Calculated properties

Compound & Case & Theory & Remark & Result \\
\hline
hydroxylated m-HfO$_2$($\bar{1}$11) (2.3 terminal OH/nm², 2.3 bridging OH/nm²) & reaction O-H* + Hf(NMe2)4 → O-Hf(NMe2)3* + HNMe2 (Hf(NMe2)4 = tetrakis(dimethylamido)hafnium) at a full inhibitor layer of aniline (bound by aniline + OH* → C6H6N* + H2O; 4.6 per nm²), less one molecule per cell,, 1.31 nm² surface unit cell, gas-phase pressure of 10 Pa & transition-state theory on ωB97M-V//r2SCAN+rVV10 & not checked against measurements; a higher saddle may lie on the way; from a constrained structure, not a true saddle; with estimated vibrations & common logarithm of the net per-site reaction rate in s⁻¹ at 150 °C, competition from other reactions ignored -41.6; common logarithm of the net per-site reaction rate in s⁻¹ at 250 °C, competition from other reactions ignored -35.3; common logarithm of the net per-site reaction rate in s⁻¹ at 350 °C, competition from other reactions ignored -31.0 \\
bare TiN(100) & reaction Ru(tmm)(CO)3 → Ru(tmm)(CO)2* + CO* (Ru(tmm)(CO)3 = tricarbonyl(trimethylenemethane)ruthenium) at a full inhibitor layer of pentanenitrile (bound by BuCN → C5H8N* + ½ H2; 2.8 per nm²), 1.78 nm² cell, gas at 10 Pa & transition-state theory on r2SCAN+rVV10 & not checked against measurements; from a constrained structure, not a true saddle; its electronic state is in doubt; the product can fall back, so it assumes a further step that takes 1 s; with estimated vibrations & common logarithm of the net per-site reaction rate in s⁻¹ at 150 °C, competition from other reactions ignored -10.3; common logarithm of the net per-site reaction rate in s⁻¹ at 250 °C, competition from other reactions ignored -10.9; common logarithm of the net per-site reaction rate in s⁻¹ at 350 °C, competition from other reactions ignored -11.3 \\
α-cristobalite SiO2(101) with 4.9 NH2 per nm² & reaction Ru(tmm)(CO)3 → Ru(tmm)(CO)2* + CO (Ru(tmm)(CO)3 = tricarbonyl(trimethylenemethane)ruthenium), 1.63 nm² cell, gas at 10 Pa & transition-state theory on optB88-vdW//r2SCAN+rVV10 & r2SCAN+rVV10 missed its lab check on sticking probabilities; a lower path may exist; the slab has a lower form; the surface is metastable, as it has a lower form & common logarithm of the net per-site reaction rate in s⁻¹ at 150 °C, competition from other reactions ignored -10.2; common logarithm of the net per-site reaction rate in s⁻¹ at 250 °C, competition from other reactions ignored -8.3; common logarithm of the net per-site reaction rate in s⁻¹ at 350 °C, competition from other reactions ignored -6.9; common logarithm of the net per-site reaction rate in s⁻¹ at 450 °C, competition from other reactions ignored -5.9 \\